Simulation summary

Li atom occupying an Cu site in amorphous Cu50Ta50, site-averaged
functional: r²SCAN
remark: not checked against measurements; a learned potential made the glass; only 2 sites gave a value; sites were chosen for an easy hop of the host's atom
vacancy binding energy, E_b, with a neighbouring Cu vacancy (positive if attractive): 0.01 eV